First-principles data

Within LDA, BaSrAgAuO4 (space group P-1) (remark: doubtful: it includes the strain energy of another functional's geometry) is found to have a ΔH_mix relative to Sr2AgAuO4 (C2/m) and Ba2AgAuO4 (C2/m) of 2.467 meV per atom.